IrCo2PdGa4 (space group C2/m), C2/m order
functional: r²SCAN
formation enthalpy: -0.33 eV per atom

RhTeBr (space group P3m1)
functional: LDA
formation enthalpy: -0.58 eV per atom

IrCo5Ag2 (space group Amm2)
functional: PBEsol
formation enthalpy: 0.35 eV per atom

NbZrInAl (space group P4mm)
functional: r²SCAN
formation enthalpy: -0.32 eV per atom